{"formula": "monoclinic Ag2SiTe3", "sg": "P2_1/c", "xc": "r2SCAN+rVV10", "K_0 [GPa]": 35}
{"formula": "orthorhombic IrAuZn2", "sg": "Cmmm", "xc": "r²SCAN", "electric field gradient V_zz at Zn [×10²¹ V/m²]": 4.85, "asymmetry parameter of the electric field gradient at Zn": 0.98, "abs(C_Q) for Zn [MHz]": 14.3, "frequency of the uppermost Zn NQR line [MHz]": 3.80}
{"formula": "Zr3Ir2In3", "sg": "P-62m", "xc": "r²SCAN", "shear modulus of elasticity [GPa]": 62.4, "elastic modulus (E) [GPa]": 162, "Poisson's ratio": 0.30, "D_calc [g/cc]": 10.3, "bulk modulus −V(∂P/∂V) [GPa]": 135, "A_U": 0.28}
{"formula": "rhombohedral Ba4CaLa3Te8", "sg": "R-3m", "xc": "r2SCAN+rVV10", "shear modulus of elasticity [GPa]": 23.4, "elastic modulus (E) [GPa]": 59.4, "Poisson's ratio": 0.27, "D_calc [g/cc]": 5.61, "bulk modulus −V(∂P/∂V) [GPa]": 43.1, "A_U": 2.3}